Computed values

(benzene)(1,3-cyclohexadiene)ruthenium adsorbed on a full inhibitor layer of acetylacetone (enol) (bound by Hacac → C5H7O2* + ½ H2; 2.5 per nm²), less one molecule per cell, on clean (0001) facet of Ru (cell footprint 1.57 nm²) was studied in r2SCAN+rVV10 (remark: not checked against measurements), where its adsorption energy for molecular (undissociated) adsorption, negative if favourable equals -0.99 eV. Within rev-vdW-DF2//r2SCAN+rVV10, (cyclopentadienyl)tris(dimethylamido)hafnium adsorbed on a full inhibitor layer of butanoic acid (bound by nPrCOOH + OH* → C4H7O2* + H2O; 3.4 per nm²) on amorphous SiO2 with 4.1 OH/nm² (cell footprint 1.45 nm²) (remark: not checked against measurements; one patch of a glass that a learned potential made; the slab has a lower form) is found to have an adsorption energy for molecular (undissociated) adsorption, negative if favourable of -0.79 eV. AsH3 adsorbed on a-Si3N4 slab terminated by NH2 (4.3 nm⁻²) and NH (4.3 nm⁻²) (cell footprint 1.16 nm²) was studied in r2SCAN+rVV10 (remark: not checked against measurements; one patch of a glass that a learned potential made; the slab has a lower form), where its adsorption energy for molecular (undissociated) adsorption, negative if favourable equals -0.39 eV. (cyclopentadienyl)trimethoxohafnium adsorbed on a full inhibitor layer of (dimethylamino)trimethylsilane (bound by SiMe3(NMe2) → SiC5H14N* + ½ H2; 2.0 per nm²), less one molecule per cell, on clean (110) facet of W (cell footprint 1.48 nm²) was studied in r2SCAN+rVV10 (remark: not checked against measurements), where its adsorption energy for molecular (undissociated) adsorption, negative if favourable equals -3.25 eV. Within rev-vdW-DF2//r2SCAN+rVV10, Mo(CO)6 adsorbed on a full inhibitor layer of butylphosphonic acid (bound by BuPO3H2 + OH* → PC4H10O3* + H2O; 5.4 per nm²), less one molecule per cell, on amorphous Al2O3 with 7.2 OH/nm² (cell footprint 1.11 nm²) (remark: not checked against measurements; one patch of a glass that a learned potential made; the reference layer relaxed to a lower form; the slab has a lower form) is found to have an adsorption energy for molecular (undissociated) adsorption, negative if favourable of -0.49 eV. Within rev-vdW-DF2//r2SCAN+rVV10, bis(ethylbenzene)molybdenum adsorbed on a full inhibitor layer of butanethiol (bound by BuSH → C4H9S* + ½ H2; 5.6 per nm²), less one molecule per cell, on bare TiN(100) (1.78 nm² cell) (remark: not checked against measurements; a structure isn't fully relaxed; its electronic state is in doubt; the reference layer relaxed to a lower form) is found to have an adsorption energy for molecular (undissociated) adsorption, negative if favourable of -0.65 eV. Tetrakis(dimethylamido)hafnium adsorbed on a full inhibitor layer of 3-hexyne (bound by hexyne → C6H9* + ½ H2; 3.3 per nm²), less one molecule per cell, on bare Mo(110) (1.54 nm² cell) was studied in optB88-vdW//r2SCAN+rVV10 (remark: not checked against measurements), where its adsorption energy for molecular (undissociated) adsorption, negative if favourable equals -1.04 eV.